DFT results

1. trigonal Cu2 Ga2 Ge1 (P3̄m1): HSE06 formation energy 0.1 eV atom⁻¹
2. monoclinic Cu1 Ge3 Ni1 O8 (Cm), -2.25% biaxial strain in the (100) plane, other dimensions held: GW (G0W0@r2SCAN) calculated energy gap 3.7 eV